Simulation summary

We ran r²SCAN on scandium trialuminide (Al3Sc) in Pm-3m, no. 221 (L12-ordered, fully relaxed [100] tensile test) and found that its distance between the Al-Al neighbours that the load stretches most (at 12.5% tensile strain) is 3.050 Å.
When aluminium (Al) in Fm-3m, no. 225 (relaxed [111] tensile loading at a fixed hydrostatic pressure of 4 GPa, with the pressurized crystal as the stress and strain reference) is calculated with r²SCAN, the distance between the Al-Al neighbours that the load stretches most (at 12.5% tensile strain) is 3.001 Å and the distance between the Al-Al neighbours that the load stretches most (at 15% tensile strain) is 3.047 Å.